Q: What does RPBE//r²SCAN+rVV10 give for the removal of one surface atom as WOF4(g) on (2×1) O/W(110) surface (1/2 ML O in 3-fold hollows) with an additional 14.2 adsorbed F per nm² (1.13 nm² surface cell) (remark: not checked against measurements; a rebuilt layer, which a real surface needn't reach; an upper bound)?
A: The ΔE_removal at the most favorable site found, with any ligands drawn from the surface is 0.32 eV.

Q: What does rev-vdW-DF2//r²SCAN+rVV10 give for the removal of one surface atom as GaF3(g) on reconstructed β-Ga2O3(010) after fluorination, with terminal and bridging F and 0.7 O nm⁻² each replaced by 2 F (1.37 nm² surface cell) (remark: not checked against measurements; a rebuilt layer, which a real surface needn't reach; an upper bound)?
A: The ΔE_removal at the most favorable site found, with any ligands drawn from the surface is 3.75 eV.

Q: What does HSE06//r²SCAN+rVV10 give for the removal of one surface atom as SiBr3(g) on Si(111)(2×2) + 10.4 Br/nm², adsorbed on the bare adatom–rest-atom surface (1.53 nm² surface cell) (remark: not checked against measurements; a rebuilt layer, which a real surface needn't reach; an upper bound)?
A: The ΔE_removal at the most favorable site found, with any ligands drawn from the surface is 1.44 eV.

Task: estimate the RPBE//r²SCAN+rVV10 result for the removal of one surface atom as SiCl3(g) on Si0.5Ge0.5(100)-p(2×2) buckled dimers + 9.8 Cl/nm² (adsorbed on the bare surface) (1.23 nm² surface cell) (remark: not checked against measurements; a rebuilt layer, which a real surface needn't reach; an upper bound; one random arrangement of the alloy).
Answer: ΔE_removal at the most favorable site found, with any ligands drawn from the surface 0.79 eV